DFT-PBEsol gives the (0 1 0) facet of ordered Cd₀.₂₅Hg₀.₂₅Zn₀.₅S in Cm (3.9 Å film) an ionization energy of 6.17 eV.
BLYP+D3 gives InGaAlP3 in Imm2 (remark: doubtful: it includes the strain energy of another functional's geometry) a formation energy of -0.56 eV/atom.
MS2 gives N substituting for O (next to 1 Hf, 1 Ti and 1 V) in Hf2TiVO8 in Cm (12.5% N) a net spin moment of the cell of 0.000 μB and a largest spin moment on one atom of 0.000 μB.
DFT-PBE predicts that the (010) surface of NbMo5 in Cmmm (6.7 Å film) has a work function of 4.83 eV.
DFT-PBEsol predicts that the (0001) surface of MoRu3 in P63/mmc (8.6 Å film) has a calculated band gap of 0.00 eV.
SevenNet-l3i5 (machine-learned potential) gives ordered In₀.₈Ga₀.₂P₀.₂As₀.₈ in R3m a bulk modulus of 51 GPa.
PBE+D3(BJ) predicts that Zn₂PBr in P3m1 has a bulk modulus of 37 GPa.
MACE-MPA-0+D3(BJ) (machine-learned potential) gives As4S2Se2Br3Cl in Pm a formation energy of -0.44 eV/atom.
DFT (LDA) gives N_C (site 8 of 8) in TiSiC₂ in Cm (1 in 24) a net spin moment of the cell of 1 μB and a largest spin moment on one atom of 0.157 μB.
DFT-PBE predicts that v_Se⁰ in a sheet of PdSeO₃ (20-atom cell) (remark: doubtful) has an ionization energy of 5.66 eV.
rigid-ion Morse (force field) gives ordered Zr₀.₅Ti₀.₅O₂ in P2₁2₁2 a volume of 11.5 Å³/atom.
DFT-PBEsol predicts that the (1 0 0) facet of Ru₃Ir in Imm2 (4.0 Å film) has a mean distance to the nearest neighbour of 2.460 Å, a distance between the film's outermost nuclei of 2.525 Å and a shortest distance between two atoms of 2.419 Å.
DFT-PBEsol gives v_Cu⁰ in Cu₂Al₃ in Immm (35-atom cell, Al-rich) a formation energy of 0.48 eV.
DFT (LDA) gives the (112̄0) facet of wurtzite CdO (3.6 Å film) (remark: doubtful: it includes the strain energy of another functional's geometry) a surface energy of 0.88 J/m2. Measurements on CdO (Fm-3m) find a mean surface energy of 0.5 J/m² (rough surface enthalpy from heat of dissolution of powder, heat of solution calorimetry).
WC gives the (0 1 0) facet of HfWO₄ in Pmmm (3.4 Å film) a density of states within about 0.2 eV of the Fermi level of 0.513 states/eV per atom.
r2SCAN+D3(BJ) gives GaSb in I4̄m2 a calculated band gap of 0.00 eV. Measurements on GaSb (sphalerite, F-43m) find a band gap of 0.72 eV.
DFT-PBE gives NaH in Fm3̄m a calculated smallest direct gap of 4.620 eV.
MACE-MPA-0 (machine-learned potential) predicts that InLiO in P4/mmm has a volume of 13.6 Å³/atom.
DFT-PBE gives ordered Sb₂Se₁.₅Te₁.₅ in C2/m a shortest distance between two atoms of 2.812 Å.
PET-OMat-S (machine-learned potential) predicts that Br_Te in InTe in I4/mcm (1 in 16) has a substitution energy of -0.65 eV.
DFT-PBE gives Sn_Sb in CaMn₂Sb₂ in P3̄m1 (1 in 12) a substitution energy of 0.84 eV.
DFT-PBEsol predicts that the (101̄0) facet of wurtzite InAs (7.4 Å film) has an electron affinity of 4.12 eV. In the lab, InAs (zincblende, F-43m) shows an electron affinity of 4.9 eV (298 K).
rSCAN predicts that C15 ScAl2 in Fd-3m has a density of states within about 0.4 eV of the Fermi level of 0.502 states/eV per atom.
PBE0@PBE gives the (112̄0) facet of ordered AlP₀.₅Sb₀.₅ in R3m (12.4 Å film) an ionization energy of 5.56 eV.